amorphous In-Zn mixed oxide with a molar In-to-Zn ratio of 1:3, metal with a share of the trapped electrons at interstitial H (charge -1; with two electrons trapped on metals) by r2SCAN ΔSCF (remark: not checked against measurements; a learned potential made the glass; most sites may ionize in a larger cell; some sites include a lasting rearrangement of the glass; most sites are probably less stable than at charge +1) → 1σ spread of the Zn 2p core-level binding-energy shift over 20 sites where that atom is Zn 0.30 eV
a-InGaZnO (In:Ga:Zn = 2:1:1), metal atom (of those within 4 Å) whose 1s level changes most at an O vacancy (charge +2) by LAK ΔSCF on r2SCAN geometries (remark: not checked against measurements; a learned potential made the glass; some sites aren't minima in HSE06; most sites include a lasting rearrangement of the glass) → 1σ spread of the Zn 2p core-level binding-energy shift over 12 sites where that atom is Zn 0.28 eV